Computed values

PBEsol+SOC run on U2Ru2Sn (P4/mbm, No. 127), (100) slab, 7.5 Å slab finished: workfunction = 3.38 eV
r2SCAN run on CaAuSb, (10-10)-oriented film, approximately 8 Å thick, with Hg on the outermost Au sites finished: workfunction = 4.56 eV
HSE06 run on TaS2, nanosheet finished: workfunction = 5.11 eV
r2SCAN run on ScZrNi2 (Fm-3m, No. 225), (110) slab, 4.5 Å slab finished: workfunction = 3.42 eV
LDA run on Ti4MoBi (C2/m, No. 12), (010) slab, 6.8 Å slab finished: workfunction = 3.58 eV
r2SCAN run on NiCu3Al (R3m, No. 160), (11-20) slab, 9.1 Å slab (remark: doubtful) finished: workfunction = 4.38 eV
HISS run on Pd7SnP2 (Fmmm), (110) surface, 5.9 Å film finished: workfunction = 4.62 eV
r2SCAN run on InSn3 (P-6m2), (11-20) surface, 8.2 Å film finished: workfunction = 4.01 eV
PBEsol run on TiTaW2 (Imm2, No. 44), (010) slab, 9.0 Å slab finished: workfunction = 4.80 eV
PBEsol run on Sr2Zn2GeSn (P-6m2, No. 187), (11-20) slab, 6.7 Å slab finished: workfunction = 3.81 eV
PBEsol run on IrZn2Ge, (0001)-oriented film, thickness ≈ 8 Å, indices referred to the ordered cell, Hg substituted for the outermost Zn finished: workfunction = 5.19 eV
PBEsol run on TiGe, (001)-oriented film, approximately 9 Å thick, with Zr on the outermost Ti sites finished: workfunction = 3.62 eV
vdW-DF2 run on Ba4Sr2Ca3 (C2/m), (010) surface, 9.3 Å film finished: workfunction = 1.08 eV
HSE06 run on TaPt2Si3, (010)-oriented film, thickness ≈ 9 Å, indices referred to the ordered cell, Hf substituted for the outermost Ta finished: workfunction = 3.85 eV
HISS run on La6ZnBi2 (P-62m), (10-10) surface, 22.4 Å film finished: workfunction = 2.74 eV
r2SCAN run on Fe6Co5Ni (P-3m1, No. 164), (10-10) slab, 3.4 Å slab finished: workfunction = 4.29 eV
BEEF-vdW run on SrAuBi2, (100)-oriented film, ≈7-Å-thick layer, indices in the ordered crystal's lattice basis finished: workfunction = 3.62 eV
LDA run on Sc6IrAs2 (P-62m, No. 189), (10-10) slab, 19.0 Å slab finished: workfunction = 2.53 eV
HSE06 run on Sc2NiAs (Amm2, No. 38), (010) slab, 3.7 Å slab finished: workfunction = 3.33 eV
r2SCAN run on Ir2Pt (P-3m1, No. 164), (0001) slab, 13.4 Å slab finished: workfunction = 5.69 eV
PBEsol run on Co3Cu4 (R3m, No. 160), (11-20) slab, 3.7 Å slab finished: workfunction = 4.52 eV
HSE06 run on TiNb, (110) film, about 10 Å thick, with Ta for the outermost Nb finished: workfunction = 5.10 eV
r2SCAN run on PuGe3 (Pm-3m, No. 221), (111) slab, 9.7 Å slab (remark: not the ground state) finished: workfunction = 3.84 eV
PBEsol run on Mg4Ag3Sn (R-3m), (11-20) surface, 7.1 Å film finished: workfunction = 3.94 eV
r2SCAN run on Sc2IrCo (Fm-3m, No. 225), (110) slab, 11.1 Å slab finished: workfunction = 4.09 eV
r2SCAN run on Ti2Co2NiSi4 (P-3m1, No. 164), (11-20) slab, 5.7 Å slab finished: workfunction = 4.35 eV
PBEsol run on ZrNi2In5 (I4/mmm, No. 139), (100) slab, 8.6 Å slab finished: workfunction = 4.33 eV
OFR2 run on TaPd6Cu5, (010)-oriented film, approximately 12 Å in thickness, {110}-oriented with respect to the parent tetragonal axes finished: workfunction = 4.57 eV
r2SCAN run on HfAg, (001)-oriented film, approximately 13 Å thick, with Ti on the outermost Hf sites (remark: doubtful) finished: workfunction = 4.05 eV
r2SCAN run on Si4C3Sn (R3m, No. 160), (11-20) slab, 6.6 Å slab finished: workfunction = 4.80 eV
r2SCAN run on Ta2W, (001)-oriented film, approximately 10 Å thick, with V on the outermost Ta sites (remark: doubtful) finished: workfunction = 3.52 eV
HISS run on BaThSb2 (R-3m), (10-10) surface, 9.3 Å film (remark: doubtful: the cells may differ in a second way, such as a distortion that only some of them made, so their differences needn't come from the stated change) finished: workfunction = 3.26 eV